AlIn$_3$P$_3$Sb [R3m]
functional: DFT-r2SCAN
atomic volume: 26.5 Å³/atom

Si$_4$Ge$_3$Sn [Pm]
functional: DFT (LDA)
atomic volume: 22.4 Å³/atom

NaLuO2 [P63/mmc], -2% uniaxial strain along [1-100]
functional: PET-OMAD-S (machine-learned potential)
atomic volume: 12.7 Å³/atom

Cu$_2$RhMg [P4/mmm]
functional: DFT-PBEsol
atomic volume: 13.1 Å³/atom